DFT results

Within r2SCAN+rVV10, BiMg2BaSb (P3m1, No. 156) is found to have a band-gap shift per unit pressure of -15.8 meV/GPa, a calculated hydrostatic deformation potential of the gap (dE_g/dlnV) of 0.62 eV, a calculated derivative of the smallest direct gap with respect to ln V of -3.34 eV and a bulk modulus under hydrostatic loading of 38.9 GPa.
Dy3S2Cl5 (Pnma, No. 62) was studied in DFT-r2SCAN (remark: 4f levels left out), where its band-gap shift per unit pressure equals 14.6 meV/GPa, its calculated hydrostatic deformation potential of the gap (dE_g/dlnV) equals -0.78 eV and its bulk modulus under hydrostatic loading equals 53.2 GPa.